{"formula": "InGaZnO₄ in a low-density amorphous state at 5.53 g/cm³", "case": "In atom (bonded to 6 O; 2.64 Å from the defect) at interstitial H (charge +1; as a hydroxyl; nearest metals Zn at 2.4 Å, In at 2.6 Å, In at 2.7 Å, Ga at 2.9 Å and In at 3.4 Å)", "xc": "HSE06 on r²SCAN geometries", "remark": "such values missed their lab check, which had only other elements; a learned potential made the glass; includes a lasting rearrangement of the glass", "quadrupole coupling constant C_Q of ¹¹⁵In [MHz]": 221}